First-principles data

formula, symmetry, theory, remark, formation enthalpy [eV/atom]
CdSnAsSb, Cc, optPBE-vdW, -, -0.06
Tl3Ru2Ti3, "P-62m, No. 189", GGA-PBEsol, -, -0.13
Lu2Mg2O5, "P63/mmc, No. 194", HSE, doubtful: it includes the strain energy of another functional's geometry, -3.14
Ba2BiSbO6, Cm, r²SCAN, -, -2.24
Sn7C6Si, "R3m, No. 160", GGA-PBEsol, -, 0.91
PtSbS, "P213, No. 198", r²SCAN, -, -0.47
Ca3BaO4, "Cmmm, No. 65", vdW-DF2, -, -3.26
Ga3NbHf4, "I4/mmm, No. 139", r²SCAN, -, -0.39